| Formula | Space group | Case | Theory | Electronic DOS in a window of about ±0.2 eV centered on the Fermi energy [states/eV per atom] |
|---|---|---|---|---|
| scandium gallium phosphide (Sc₂GaP₃) | No. 187 | - | DFT-PBEsol | 0.237 |
| TaSi₃C₂Ge₂ | No. 156 | at 6 GPa | rev-vdW-DF2 | 0.438 |